LaAg4In in F-43m
functional: HSE06
remark: doubtful: the gap is so narrow that the bands may be inverted
effective mass of electrons: 0.10 m_0

Sr2Sb2O2S3 in C2/m
functional: r²SCAN
effective mass of electrons: 0.38 m_0